Computed values

Calculations on orthorhombic Ra4Mo3O10 in Immm with r2SCAN+U yield a nearest neighbours (Mo–O) of 1.95 Å and a nearest neighbours (Ra–O) of 2.85 Å. Calculations on triclinic C14H14N2NiO5S2 in P-1 with r2SCAN+rVV10 yield an energy above hull of 205 meV/atom, a cohesive energy of 4.94 eV/atom and a density of 1.81 g/cm³. With r2SCAN, we obtain for cubic W3Cr in Fm-3m a nearest neighbours (W–Cr) of 2.68 Å and a nearest neighbours (W–W) of 2.68 Å. Calculations on orthorhombic Li2CaNb2O7 in Imm2 with r2SCAN yield an energy above hull of 39 meV/atom, a cohesive energy of 6.05 eV/atom and a density of 4.16 g/cm³. With r2SCAN, we obtain for hexagonal LaPt2Zn3 in P6/mmm an electrons per atom (filled shells, La 5d) of 2.5, a band centre from the Fermi level (filled shells, La 5d) of -2.68 eV, an electrons per atom (filled shells, La 4f) of 0.2, a band centre from the Fermi level (filled shells, La 4f) of -2.38 eV, an electrons per atom (filled shells, Pt 5d) of 9.2 and a band centre from the Fermi level (filled shells, Pt 5d) of -3.34 eV. Calculations on orthorhombic cordierite Mg2Al4Si5O18 with r2SCAN yield a gap slope with pressure of 30.8 meV/GPa, a calculated gap slope with log volume of -4.08 eV, a calculated least direct gap slope with log volume of -4.08 eV and a hydrostatic bulk modulus of 133 GPa. Measurements on Mg2Al4Si5O18 (cordierite) find a bulk modulus of 117 GPa (ceramic, derived from measured Young's and shear moduli, 97% dense, resonance). Calculations on tetragonal Zr2NbGa in P4/mmm with r2SCAN yield an absorption of a small sphere in water (400 to 700 nm) of 12 μm²/μm³ and an absorption of a small sphere in water (700 to 1350 nm) of 4.2 μm²/μm³. With r2SCAN, we obtain for tetragonal Ca4AsP2 in I-42d a quadrupole coupling size (As) of 35.8 MHz, a highest NQR line (As) of 17.9 MHz, a field gradient Vzz (P) of 2.05 ×10²¹ V/m² and a field gradient's asymmetry (P) of 0.74. With r2SCAN, we obtain for orthorhombic MgAg2Au2Ga in Pmc2_1 a mean interband ε2 from 800 to 2500 nm of 52. Calculations on monoclinic Ca3Mg2Sn4 in C2/m with r2SCAN yield an interband ε2 (3 eV) of 19 and an interband ε2 (5 eV) of 5.2. With r2SCAN, we obtain for tetragonal Mg3Pt2Ag in P4/mmm a mean Bader basin volume (Mg) of 5.5 Å³, a mean Bader basin volume (Pt) of 27.4 Å³ and a mean Bader basin volume (Ag) of 26.9 Å³. With r2SCAN, we obtain for monoclinic Y6C2O3N in C2/m a colour CIELAB (L*) of 55, a colour CIELAB (a*) of -3, a colour CIELAB (b*) of 1 and a colour CIELAB (C*) of 3. Calculations on orthorhombic PtAu2Zn6 in Fmmm with r2SCAN yield a unscreened plasma energy of free electrons of 7.12 eV, a least unscreened plasma energy over polarisations of 6.13 eV, a lowest plasmon of 11.71 eV, a plasmonic quality −ε1/ε2 at 633 nm of 1.0, a sunlight absorbed by an opaque piece of 26 % and a daylight through a 10 nm film of 31 %. With r2SCAN+rVV10, we obtain for monoclinic Rb2PbCeS4 in P2/m an electrons per atom (filled shells, Ce 4f) of 1.0, a band centre from the valence band top (filled shells, Ce 4f) of -1.14 eV, an electrons per atom (filled shells, S 3p) of 4.8 and a band centre from the valence band top (filled shells, S 3p) of -1.81 eV. With r2SCAN, we obtain for monoclinic CaLa2RuO6 in P2_1/c a nearest neighbours (Ru–O) of 1.99 Å, a nearest neighbours (Ca–O) of 2.27 Å and a nearest neighbours (La–O) of 2.39 Å. Calculations on monoclinic SrCuNiF6 in C2 with r2SCAN+U yield a site moments (Cu) of 0.82 μB and a site moments (Ni) of 1.74 μB.